Calculated properties

Compound & System & Theory & Remark & Result \\
\hline
rupture of the Zr–N bond of Zr(OH)$_{3}$-NHZr(OH)$_{3}$ (a molecular model of the oxidised surface of zirconium nitride) by the OH⁻ anion in water & 1 M etchant, +3 explicit H2O, hydrolytic cleavage & ωB97M-V/C-PCM//B3LYP-D4 & this method missed its lab check; the change with temperature is unreliable; the metal has fewer neighbors than in many solids, so may react far more easily than its film; the metal may hold too few waters; ωB97M-V's barriers on metals are below measured ones; forms with a further bridge, which can be much lower, were left out & log10 of the pseudo-first-order Eyring rate constant per bond in s⁻¹ at 80 °C and 1 mol/L etchant 2.8 \\
Si(OH)$_{3}$–CH$_{3}$ + HF (aqueous Si–C cleavage, low-k organosilicate cluster model) & no further explicit solvent waters, etchant at 1 M, associative pathway & DLPNO-CCSD(T)/CBS//B3LYP-D4 plus ωB97M-V/SMD solvation & this method missed its lab check; the change with temperature is unreliable & log10 of the pseudo-first-order Eyring rate constant per bond in s⁻¹ at 80 °C and 1 mol/L etchant -12.9 \\
rupture of the Si-N bond of Si(NHSiH$_{3}$)$_{2}$F-NHSiH$_{3}$ (cluster model of silicon nitride) by CH3COOH in aqueous solution & 3 additional explicit H₂O, etchant at 1 mol L⁻¹, associative reaction path & r2SCAN-D4/SMD//B3LYP-D4 & this method missed its lab check; the change with temperature is unreliable; ωB97M-V's Si-N barriers are far below those from measured etch rates & log10 of the pseudo-first-order Eyring rate constant per bond in s⁻¹ at 80 °C and 1 mol/L etchant 3.8 \\
aqueous HF plus H$_{3}$PO$_{4}$ cleavage of the Si-O bond at Si(OH)$_{2}$-O in the strained SiO$_{2}$ ring model Si(OH)$_{2}$O(SiH$_{2}$O)$_{2}$ & 3 extra explicit H2O, [preassociated etchant] = 1 M, associative mechanism & PBE0-D3(BJ)/SMD//B3LYP-D4 & this method missed its lab check; the change with temperature is unreliable & log10(k$_{Eyring}$/s⁻¹) per bond at 80 °C with 1 mol/L pre-associated etchant 3.3; log10(k$_{Eyring}$/s⁻¹) per bond at 160 °C with 1 mol/L pre-associated etchant 3.1 \\
attack of the HO$_{2}$⁻ anion on the Si-N bond of the silicon nitride model cluster Si(NHSiH$_{3}$)F$_{2}$-NHSiH$_{3}$ in aqueous solution, cleaving it with the O-O bond of the anion preserved & 3 additional explicit H₂O, etchant at 1 mol L⁻¹, associative reaction path & PBE0-D3(BJ)/SMD//B3LYP-D4 & this method missed its lab check; the change with temperature is unreliable; ωB97M-V's Si-N barriers are far below those from measured etch rates & log10 of the pseudo-first-order Eyring rate constant per bond in s⁻¹ at 80 °C and 1 mol/L etchant 6.1 \\
aqueous cleavage of the Sn-O bond of Sn(OH)3-OIn(OH)2(H2O) (a cluster model of an oxide of In, Ga, Zn or Sn, such as IGZO or ITO) by F⁻ & extra explicit waters: 3, etchant: 1 M, path: new group binds to the metal first & ωB97M-V/C-PCM//B3LYP-D4 & this method missed its lab check; the change with temperature is unreliable; the metal has fewer neighbors than in many solids, so may react far more easily than its film; the metal may hold too few waters; ωB97M-V's barriers on metals are below measured ones; forms with a further bridge, which can be much lower, were left out & log10 of the pseudo-first-order Eyring rate constant per bond in s⁻¹ at 80 °C and 1 mol/L etchant 4.6 \\
aqueous oxidation of the Si-Ge bond of Si(OH)2-Ge on an edge of a ten-atom cage cut from silicon and capped with H, as on a (100) face, with Si elsewhere (a cluster model of SiGe) by H2O2 & stepwise oxidation mechanism, 3 additional explicit waters, etchant concentration 1 mol/L & PBE0-D3(BJ)/SMD//B3LYP-D4 & this method missed its lab check; the change with temperature is unreliable; ωB97M-V's barriers for Ge and SiGe are far above those from measured etch rates & log10 of the pseudo-first-order Eyring rate constant per bond in s⁻¹ at 80 °C and 1 mol/L etchant 1.0 \\
the aqueous cleavage of the Si-Ge bond of SiF3-Ge(SiH3)3 (a cluster model of SiGe) by OH⁻ & 3 further explicit waters, etchant at 1 mol/L, associative path & r2SCAN-D4/SMD//B3LYP-D4 & this method missed its lab check; the change with temperature is unreliable; rough, as its top isn't a saddle; ωB97M-V's barriers for Ge and SiGe are far above those from measured etch rates & log10 of the pseudo-first-order Eyring rate constant per bond in s⁻¹ at 80 °C and 1 mol/L etchant 6.4 \\
the aqueous cleavage of the Si-P bond of SiH2(OH)-PH2 (a cluster model of phosphorus-doped silicon) by OH⁻ with N(CH3)4⁺ & 3 further explicit waters, etchant at 1 mol/L, its parts already together, associative path & ωB97M-V/C-PCM//B3LYP-D4 & this method missed its lab check; the change with temperature is unreliable & log10(k$_{Eyring}$/s⁻¹) per bond at 80 °C with 1 mol/L pre-associated etchant 5.0 \\
Si-O bond breaking by F⁻(aq) in SiO$_{2}$ modeled as a SiF$_{3}$-OSi(OH)$_{3}$ cluster & 2 additional explicit H₂O, etchant at 1 mol L⁻¹, associative reaction path & PBE0-D3(BJ)/SMD//B3LYP-D4 & this method missed its lab check; the change with temperature is unreliable & log10 of the pseudo-first-order Eyring rate constant per bond in s⁻¹ at 80 °C and 1 mol/L etchant 5.3 \\
Sc-N bond breaking by F⁻(aq) in ScN modeled as a ScF$_{2}$(H$_{2}$O)-NHSc(OH)$_{2}$(H$_{2}$O) cluster & extra explicit waters: 3, etchant: 1 M, path: new group binds to the metal first & ωB97M-V/C-PCM//B3LYP-D4 & this method missed its lab check; the change with temperature is unreliable; the metal has fewer neighbors than in many solids, so may react far more easily than its film; the metal may hold too few waters; ωB97M-V's barriers on metals are below measured ones; forms with a further bridge, which can be much lower, were left out & log10 of the pseudo-first-order Eyring rate constant per bond in s⁻¹ at 80 °C and 1 mol/L etchant 5.3 \\
water-induced Y–O bond scission in aqueous YCl$_{2}$(H$_{2}$O)-OY(OH)$_{2}$(H$_{2}$O) (a molecular model of Y$_{2}$O$_{3}$) & hydrolysis in pure water, 3 additional explicit water molecules & PBE0-D3(BJ)/SMD//B3LYP-D4 & this method missed its lab check; the change with temperature is unreliable; the metal has fewer neighbors than in many solids, so may react far more easily than its film; the metal may hold too few waters; ωB97M-V's barriers on metals are below measured ones; forms with a further bridge, which can be much lower, were left out & log₁₀(k$_{TST}$/s⁻¹) per bond (pure H₂O, 80 °C) 5.6; log₁₀(k$_{TST}$/s⁻¹) per bond (pure H₂O, 160 °C) 6.7 \\
the aqueous cleavage of the In-O bond of InF2(H2O)-OIn(OH)2(H2O) (a cluster model of In2O3) by HF & 3 further explicit waters, etchant at 1 mol/L, a path on which the metal first binds the new group & ωB97M-V/C-PCM//B3LYP-D4 & this method missed its lab check; the metal has fewer neighbors than in many solids, so may react far more easily than its film; the metal may hold too few waters; ωB97M-V's barriers on metals are below measured ones; forms with a further bridge, which can be much lower, were left out & log10 of the pseudo-first-order Eyring rate constant per bond in s⁻¹ at 25 °C and 1 mol/L etchant 2.8 \\
bond-cleaving attack of F⁻ in water on the Mo–N bond of MoO$_{2}$(OH)-NHMoO$_{2}$OH (a model cluster for an oxidized Mo nitride surface) & extra explicit waters: 3, etchant: 1 M, path: new group binds to the metal first & ωB97M-V/C-PCM//B3LYP-D4 & this method missed its lab check; the change with temperature is unreliable; the metal has fewer neighbors than in many solids, so may react far more easily than its film; the metal may hold too few waters; ωB97M-V's barriers on metals are below measured ones; forms with a further bridge, which can be much lower, were left out & log10 of the pseudo-first-order Eyring rate constant per bond in s⁻¹ at 80 °C and 1 mol/L etchant 7.6 \\
oxidation of the Si–Ge bond in the SiGe cluster model Si(OH)$_{2}$F-GeH$_{3}$ by H$_{2}$O$_{2}$ in aqueous solution & stepwise oxidation mechanism, 3 additional explicit waters, etchant concentration 1 mol/L & ωB97M-V/C-PCM//B3LYP-D4 & this method missed its lab check; the change with temperature is unreliable; ωB97M-V's barriers for Ge and SiGe are far above those from measured etch rates & log10 of the pseudo-first-order Eyring rate constant per bond in s⁻¹ at 80 °C and 1 mol/L etchant -2.0 \\
the aqueous cleavage of the Sn-O bond of Sn(CH3)(OH)2-OSn(OH)2CH3 (a cluster model of a tin-oxo resist) by NH3 & 3 further explicit waters, etchant at 1 mol/L, a path on which the metal first binds the new group & LC-ωPBE-D3(BJ)/SMD//B3LYP-D4 & this method missed its lab check; the change with temperature is unreliable; the metal has fewer neighbors than in many solids, so may react far more easily than its film; the metal may hold too few waters; ωB97M-V's barriers on metals are below measured ones; forms with a further bridge, which can be much lower, were left out & log10 of the pseudo-first-order Eyring rate constant per bond in s⁻¹ at 80 °C and 1 mol/L etchant 8.8 \\
Ga–P oxidation reaction between HO$_{2}$⁻ and the Ga(OH)$_{2}$(H$_{2}$O)–PH$_{2}$ molecular cluster model of GaP in aqueous solution & stepwise oxidation mechanism, 3 additional explicit waters, etchant concentration 1 mol/L & PBE0-D3(BJ)/SMD//B3LYP-D4 & this method missed its lab check; the change with temperature is unreliable; the metal has fewer neighbors than in many solids, so may react far more easily than its film; the metal may hold too few waters; ωB97M-V's barriers on metals are below measured ones & log10 of the pseudo-first-order Eyring rate constant per bond in s⁻¹ at 80 °C and 1 mol/L etchant -0.9 \\
water-induced Sc–N bond scission in aqueous ScCl$_{2}$(H$_{2}$O)-NHSc(OH)$_{2}$(H$_{2}$O) (a molecular model of ScN) & hydrolysis in pure water, 3 additional explicit water molecules & PBE0-D3(BJ)/SMD//B3LYP-D4 & this method missed its lab check; the change with temperature is unreliable; the metal has fewer neighbors than in many solids, so may react far more easily than its film; the metal may hold too few waters; ωB97M-V's barriers on metals are below measured ones; forms with a further bridge, which can be much lower, were left out & log₁₀(k$_{TST}$/s⁻¹) per bond (pure H₂O, 80 °C) 4.0; log₁₀(k$_{TST}$/s⁻¹) per bond (pure H₂O, 160 °C) 5.5 \\
the aqueous cleavage of the Si-Si bond of Si(SiH3)(OH)2-SiH3 (a cluster model of silicon) by OH⁻ & 4 further explicit waters, etchant at 1 mol/L, associative path & LC-ωPBE-D3(BJ)/SMD//B3LYP-D4 & this method missed its lab check; the change with temperature is unreliable & log10 of the pseudo-first-order Eyring rate constant per bond in s⁻¹ at 80 °C and 1 mol/L etchant 4.0 \\
aqueous-phase scission of the zirconium–oxygen bond in Zr(OH)$_{3}$-OZr(OH)$_{3}$ (a molecular model for ZrO$_{2}$) by the OH⁻ ion & 1 M etchant, +4 explicit H2O, hydrolytic cleavage & LC-ωPBE-D3(BJ)/SMD//B3LYP-D4 & this method missed its lab check; the change with temperature is unreliable; the metal has fewer neighbors than in many solids, so may react far more easily than its film; the metal may hold too few waters; ωB97M-V's barriers on metals are below measured ones; forms with a further bridge, which can be much lower, were left out & log10 of the pseudo-first-order Eyring rate constant per bond in s⁻¹ at 80 °C and 1 mol/L etchant 6.2 \\
water-induced Sc–O bond scission in aqueous Sc(OH)F(H$_{2}$O)-OSc(OH)$_{2}$(H$_{2}$O) (a molecular model of Sc$_{2}$O$_{3}$) & hydrolysis in pure water, 3 additional explicit water molecules & r2SCAN-D4/SMD//B3LYP-D4 & this method missed its lab check; the change with temperature is unreliable; the metal has fewer neighbors than in many solids, so may react far more easily than its film; the metal may hold too few waters; ωB97M-V's barriers on metals are below measured ones; forms with a further bridge, which can be much lower, were left out & log₁₀(k$_{TST}$/s⁻¹) per bond (pure H₂O, 80 °C) 7.6; log₁₀(k$_{TST}$/s⁻¹) per bond (pure H₂O, 160 °C) 8.4 \\
scission by HF(aq) with H$_{3}$PO$_{4}$(aq) of the Si–N bond in the Si(NH$_{2}$)F$_{2}$-NHSiH$_{3}$ cluster model of SiN_x & 3 extra explicit H2O, [preassociated etchant] = 1 M, associative mechanism & PBE0-D3(BJ)/SMD//B3LYP-D4 & this method missed its lab check; the change with temperature is unreliable; probably overstates the barrier, as another protonated group would leave first; ωB97M-V's Si-N barriers are far below those from measured etch rates & log10(k$_{Eyring}$/s⁻¹) per bond at 80 °C with 1 mol/L pre-associated etchant 0.7; log10(k$_{Eyring}$/s⁻¹) per bond at 160 °C with 1 mol/L pre-associated etchant 3.1 \\
acid hydrolysis of the Sn–O bond in the SnO$_{2}$ cluster model Sn(OH)$_{3}$-OSn(OH)$_{3}$ by aqueous H$_{3}$O⁺ & 1 M etchant, +4 explicit H2O, hydrolytic cleavage & LC-ωPBE-D3(BJ)/SMD//B3LYP-D4 & this method missed its lab check; the metal has fewer neighbors than in many solids, so may react far more easily than its film; the metal may hold too few waters; ωB97M-V's barriers on metals are below measured ones; forms with a further bridge, which can be much lower, were left out & log10 of the pseudo-first-order Eyring rate constant per bond in s⁻¹ at 25 °C and 1 mol/L etchant 4.5 \\
Si-H bond scission in Si(SiH$_{3}$)$_{2}$(OH)-H by OH⁻ and N(CH$_{3}$)$_{4}$⁺ in aqueous solution (model of silicon) & 3 extra explicit H2O, [preassociated etchant] = 1 M, associative mechanism & LC-ωPBE-D3(BJ)/SMD//B3LYP-D4 & this method missed its lab check; the change with temperature is unreliable; rough, as its top isn't a saddle & log10(k$_{Eyring}$/s⁻¹) per bond at 80 °C with 1 mol/L pre-associated etchant 3.6 \\
aqueous reaction SiF$_{3}$-CH$_{3}$ + H2O (Si–C cleavage, low-k organosilicate cluster model) & associative mechanism, in pure water, 6 extra water molecules treated explicitly & r2SCAN-D4/SMD//B3LYP-D4 & this method missed its lab check; the change with temperature is unreliable & log₁₀(k$_{TST}$/s⁻¹) per bond (pure H₂O, 80 °C) -7.1; log₁₀(k$_{TST}$/s⁻¹) per bond (pure H₂O, 160 °C) -5.2 \\
silicon nitride Si-N scission by HF$_{2}$⁻ with NH$_{4}$⁺ (aqueous, cluster model Si(OH)$_{2}$F-NHSiH$_{3}$) & 3 extra explicit H2O, [preassociated etchant] = 1 M, associative mechanism & ωB97M-V/C-PCM//B3LYP-D4 & this method missed its lab check; the change with temperature is unreliable; ωB97M-V's Si-N barriers are far below those from measured etch rates & log10(k$_{Eyring}$/s⁻¹) per bond at 80 °C with 1 mol/L pre-associated etchant 3.5 \\
HBr-mediated Ti–O bond scission in the TiO$_{2}$ model cluster Ti(OH)$_{3}$-OTi(OH)$_{3}$ in water & reactants plus 3 explicit H2O, preformed etchant complex conc. 1 M, incoming group attaches to the metal first & PBE0-D3(BJ)/SMD//B3LYP-D4 & this method missed its lab check; rough, as its top isn't a saddle; the metal has fewer neighbors than in many solids, so may react far more easily than its film; the metal may hold too few waters; ωB97M-V's barriers on metals are below measured ones; forms with a further bridge, which can be much lower, were left out & log10(k$_{Eyring}$/s⁻¹) per bond at 25 °C with 1 mol/L pre-associated etchant 3.6 \\
cleavage of the Si–O bond in the Ga silicate model cluster SiF$_{3}$-OGa(OH)$_{2}$(H$_{2}$O) by aqueous HF in the presence of H$_{3}$O⁺ & 3 extra explicit H2O, [preassociated etchant] = 1 M, associative mechanism & LC-ωPBE-D3(BJ)/SMD//B3LYP-D4 & this method missed its lab check; the change with temperature is unreliable; the metal has fewer neighbors than in many solids, so may react far more easily than its film; the metal may hold too few waters; forms with a further bridge, which can be much lower, were left out & log10(k$_{Eyring}$/s⁻¹) per bond at 80 °C with 1 mol/L pre-associated etchant 6.0 \\
the aqueous cleavage of the Si-N bond of Si(CH3)(NH2)2-NHSiH3 (a cluster model of SiCN) by F⁻ with NH4⁺ & 3 further explicit waters, etchant at 1 mol/L, its parts already together, associative path & PBE0-D3(BJ)/SMD//B3LYP-D4 & this method missed its lab check; the change with temperature is unreliable; probably overstates the barrier, as another protonated group would leave first; ωB97M-V's Si-N barriers are far below those from measured etch rates & log10(k$_{Eyring}$/s⁻¹) per bond at 80 °C with 1 mol/L pre-associated etchant 3.3 \\
breaking of the silicon-oxygen (Si-O) bond of Si(CH$_{2}$OH)(OH)$_{2}$-OSiH$_{3}$, a cluster model of a low-k film or a silane monolayer, by H$_{3}$PO$_{4}$ in water & 3 additional explicit H₂O, etchant at 1 mol L⁻¹, associative reaction path & r2SCAN-D4/SMD//B3LYP-D4 & this method missed its lab check; the change with temperature is unreliable & log10 of the pseudo-first-order Eyring rate constant per bond in s⁻¹ at 80 °C and 1 mol/L etchant 2.8; log10 of the pseudo-first-order Eyring rate constant per bond in s⁻¹ at 160 °C and 1 mol/L etchant 2.7 \\
aqueous cleavage of the Si-Si bond of Si(OH)3-SiH2BH3⁻ (a cluster model of boron-doped silicon) by water & associative mechanism, in pure water, 3 extra water molecules treated explicitly & DLPNO-CCSD(T)/CBS//B3LYP-D4 plus ωB97M-V/SMD solvation & this method missed its lab check; the change with temperature is unreliable & log₁₀(k$_{TST}$/s⁻¹) per bond (pure H₂O, 80 °C) -13.8; log₁₀(k$_{TST}$/s⁻¹) per bond (pure H₂O, 160 °C) -10.6 \\
OH⁻-induced rupture of the Si–Si bond in the model silicon cluster SiH$_{3}$-SiH$_{3}$ in water & 4 additional explicit H₂O, etchant at 1 mol L⁻¹, associative reaction path & PBE0-D3(BJ)/SMD//B3LYP-D4 & this method missed its lab check; the change with temperature is unreliable & log10 of the pseudo-first-order Eyring rate constant per bond in s⁻¹ at 80 °C and 1 mol/L etchant 4.2 \\